the AlFeMn(10$\bar{1}$2) surface in No. 194 was studied in r2SCAN meta-GGA, where its surface energy equals 1.85 J/m².